Simulation summary

Formula & Symmetry & System & Functional & Remark & A$_{iso}$(⁶⁹Ga) [MHz] & Axial hyperfine coupling constant b of ⁶⁹Ga (with A∥ = a + 2b) [MHz] \\
\hline
wurtzite GaN & P63mc & Fe on Ga's site next to O on N's site, charge 0, spin 2, about Cs symmetry, nucleus: Ga with 4 N at 1.92 to 1.96 Å, 3.09 Å from the atom with the most spin, mean of 2 alike & DD-PBE0 on HSE06 geometries & the isotropic part lacks core polarization & 8.80 & 0.74 \\
β-Ga$_2$O$_3$ & - & Rh$_{\mathrm{Ga}}$ defect, charge +1, spin 1/2, on the Ga site with 6 O at a mean 2.00 Å, about Cs symmetry, nucleus: Ga with 6 O at 1.92 to 2.13 Å, 3.12 Å from the atom with the most spin, mean of 2 alike & hybrid DFT (HSE06) & the isotropic part lacks core polarization & 12.0 & 1.10 \\